Calculated properties

| compound | symmetry | system | method | remark | result |
|---|---|---|---|---|---|
| CrF2 | P2_1/c | +2.25% uniaxial strain along [100] | SevenNet-0+D3(BJ) (machine-learned potential) | doubtful: it relaxed to a cell whose proportions differ from the given one's by over 8% | energy relative to the unstrained cell 0.391 meV/atom; uniaxial stress, positive in tension 0.419 GPa |
| PdPt2Ni | Pmmm | -3.6% uniaxial strain along [010] | DFT-LDA | doubtful | energy relative to the unstrained cell 6.671 meV/atom; uniaxial stress, positive in tension -3.891 GPa |
| α-cristobalite GeO2 | - | +1% biaxial strain in the (001) plane | GGA-PBE | - | energy relative to the unstrained cell 0.232 meV/atom; mean in-plane stress, positive in tension 0.422 GPa |
| AlBN2 | P3m1 | -3.6% biaxial strain in the (0001) plane | HSE | doubtful: it includes the strain energy of another functional's geometry | energy relative to the unstrained cell 22.92 meV/atom |
| SrCu2O2 | I41/amd | -1% biaxial strain in the (110) plane | rigid-ion Morse (force field) | doubtful: it relaxed to a cell whose proportions differ from the given one's by over 8% | energy relative to the unstrained cell 1.135 meV/atom; mean in-plane stress, positive in tension -1.334 GPa |
| K3TaNb2O9 | Cmmm | -0.5% uniaxial strain along [010] | PET-OMat-S+D3(BJ) (machine-learned potential) | - | energy relative to the unstrained cell 0.260 meV/atom; uniaxial stress, positive in tension -1.289 GPa |
| WSSe | - | free-standing 2D crystal, +1% biaxial strain in its plane | GGA-PBEsol | - | energy relative to the unstrained cell 2.923 meV/atom; mean in-plane stress, positive in tension 1.623 N/m |
| WMoS2Se2 | P-6m2 | +1% uniaxial strain along [1-100] | GFN1-xTB (tight binding) | - | energy relative to the unstrained cell 0.873 meV/atom; uniaxial stress, positive in tension 1.531 GPa |